Computed values

Compound & System & Method & Remark & Maximum total electron ionization cross section σ_max [Å²] & Electron energy at the peak of the ionisation cross section [eV] \\
\hline
gaseous Ni(CO)4 & name: tetracarbonylnickel & binary-encounter-Bethe (BEB) theory on Hartree-Fock orbitals with an ωB97M-V threshold & not checked against measurements; its ionization threshold is unsure; Hartree-Fock's electronic state may differ from DFT's & 13.4 & 110 \\